Calculated properties

- baddeleyite-type HfO2, Ba incorporated on the Hf sublattice paired with a vacancy on the O sublattice (Ba_Hf–V_O), charge -1, spin 1/2, on the O site with 3 Hf at a mean 2.08 Å, about C1 symmetry, nucleus: Ba with 8 O at 2.38 to 3.37 Å, part of the defect, 3.54 Å from the atom with the most spin: HSE06 hybrid DFT (remark: the isotropic part lacks core polarization) isotropic ¹³⁷Ba hyperfine coupling a 451 MHz, anisotropic ¹³⁷Ba hyperfine parameter b (A∥ = a + 2b) 46.5 MHz